Calculated properties

Crystal, Symmetry, Case, Theory, Remark, Result
CsHg2InSe4(010) surface, "I222, No. 23", 12.6 Å thick film, HSE06, -, calculated min. direct gap 2.721 eV
Ba3HfFe2O9, "P-3m1, No. 164", "neutral Fe vacancy, pure-element reservoirs, 30-atom supercell", r²SCAN, -, formation energy 7.72 eV
Mg2ZrTiN4, P2/m, "P substituting for N (next to 3 Mg, 1 Ti and 2 Zr), 1 in 16", BEEF-vdW, -, energy of substitution 3.07 eV
RbGaF3, "P-1, No. 2", -, HISS+SOC, -, calculated min. direct gap 7.178 eV
Ga3Al5P4As4, R3m, "neutral As vacancy (next to 1 Al and 3 Ga), 48-atom cell, from the pure elements", SevenNet-0 (machine-learned potential), -, formation energy 2.63 eV
NiSi, Pmmn, "Ga substituting for Ni, 1 in 16", rev-vdW-DF2, -, "near-Fermi-level density of states (DOS, window half-width ≈ 0.4 eV) 0.357 states/eV per atom"
1T-TiSe2, P-3m1, "Mo substituting for Ti, 1 in 9", rVV10, -, "near-Fermi-level density of states (DOS, window half-width ≈ 0.4 eV) 0.441 states/eV per atom; degree of spin polarisation around EF 6.64 %; total magnetization of the cell 1.22 μ_B; maximum atom-resolved spin moment 0.861 μ_B"
Fe3CoPtNi5, "Pm, No. 6", -, EAM (force field), -, S-wave velocity of the polycrystalline material 2.374 km/s; ΘD (elastic) 353.8 K
La2SnGe2, "P4/mbm, No. 127", "neutral Sn antisite on the Ge site, 30-atom simulation cell", PBEsol, -, "near-Fermi-level density of states (DOS, window half-width ≈ 0.4 eV) 0.457 states/eV per atom"
UNi4In, "F-43m, No. 216", "Pb dopant on an In site, 1-in-4 replacement", PBEsol, -, energy of substitution 0.90 eV
Zr3MnAl3Si2, P-62m, "(10-10) surface, 17.0 Å film", r2SCAN+rVV10, -, WF 3.69 eV
ZnInNO(010) surface, "Pmc21, No. 26", 5.8 Å thick film, HSE06, "doubtful: the cells may differ in a second way, such as a distortion that only some of them made, so their differences needn't come from the stated change", calculated bandgap 1.94 eV
RbTlS, "C2/m, No. 12", "neutral Tl vacancy, 36-atom simulation cell", DD-r2SCANH, -, calculated maximum gap around the Fermi energy 1.952 eV; total magnetization of the cell 1 μ_B; maximum atom-resolved spin moment 0.095 μ_B
CrFePt6, "P4/mmm, No. 123", "Mn dopant on a Fe site, 1-in-4 replacement", r²SCAN, -, "near-Fermi-level density of states (DOS, window half-width ≈ 0.4 eV) 0.916 states/eV per atom; degree of spin polarisation around EF 33.36 %; total magnetization of the cell 32.21 μ_B; maximum atom-resolved spin moment 4.087 μ_B"
SrPbTe2, P-31m, -, HSE06, -, alloy formation enthalpy from the P63/mmc parent compounds SrTe and PbTe 1.720 meV atom⁻¹
VMnAl2(110) surface, "F-43m, No. 216", 12.4 Å thick film, LDA, doubtful, magnetic moment 0.15 Bohr magnetons per atom
Rh8Al(110) surface, "I4/mmm, No. 139", 22.7 Å thick film, r²SCAN, -, surface energy γ 2.38 J m-2
NaScS2, R-3m, -, PBEsol, -, mean atomic volume 19.6 A^3/atom
ordered ZnSn0.5Si0.5P2, "I-4, No. 82", "Ge dopant on a Si site, 1-in-5 replacement", PET-OMat-S (machine-learned potential), -, energy of substitution 0.41 eV
Mg3BN3(0001) surface, "P63/m, No. 176", 8.9 Å thick film, PBEsol+D3(BJ), -, ionisation energy 4.86 eV
Ca3Pt2Ge3, "P21/m, No. 11", -, r²SCAN, -, lattice parameter a 4.366 Å; cell length b 14.53 Å; c 5.738 Å
In4AlP2Sb3, C2, "(100) surface, 19.5 Å film", HSE12s+SOC, -, calculated bandgap 1.22 eV
ordered Sn0.25Ge0.75Se0.75Te0.25, "Amm2, No. 38", -, HSE06, -, calculated bandgap 0.58 eV
CsZnBr3, C2/m, "(001) surface, 17.4 Å film", LDA, -, E_vac − E_CBM 2.22 eV